First-principles data

r2SCAN predicts that InNbO3 (space group Pm-3m) has a ΔEf of -2.15 eV per atom.
r2SCAN+rVV10 predicts that Cs2MgSnSe2S2 (space group No. 113) has a ΔEf of -1.21 eV per atom.
r2SCAN predicts that LiGaSi2O6 clinopyroxene (space group No. 15) has a ΔEf of -2.71 eV per atom.
r2SCAN predicts that La3Ta3N8 (lanthanum tantalum nitride) (space group No. 123) has a ΔEf of -1.56 eV per atom.